First-principles data

| Formula | Theory | Result |
|---|---|---|
| Ti3AlC(100)/NiAl(110) junction | r2SCAN+rVV10 | work of separation 3.22 J/m²; shortest distance across 1.92 Å; contact potential -0.487 eV |
| I-42m Cu2CdSnTe4(101) on R-3m Bi2Te2Se(0001) | r2SCAN+rVV10 with HSE06 band edges | valence offset (film less substrate) 0.403 eV; conduction offset (film less substrate) 0.618 eV |
| CuInSe2(110)/BaSnO3(110) junction | r2SCAN+rVV10 | work of separation 1.29 J/m²; shortest distance across 2.21 Å; interface dipole 0.455 eV |
| MgSe/CdSe interface, (110) orientation, at the in-plane lattice constant of ZnTe | HSE06+SOC | electron barrier from the first layer into the second -1.11 eV; hole barrier from the first layer into the second -0.739 eV; calculated first layer's gap 3.23 eV; calculated second layer's gap 1.38 eV |